Computed values

Formula & System & Functional & Remark & Mean length of the bonds involved in the stretch [Å] \\
\hline
α-cristobalite SiO2(101) with 4.9 single silanols per nm² & band of the Si-O stretch of OH bonded to Si (mixed with the motion of the slab's own bonds; 5 modes per cell) at the reacting site after the step O-SiMe3* + Al2Me6 → O-Al2Me5* + SiMe4 (earlier: SiMe3(NMe2) binds at O-H and loses NMe2 as HNMe2), 1.6 nm² cell & DFT (PBEsol) & the product may have lower forms & 1.629 \\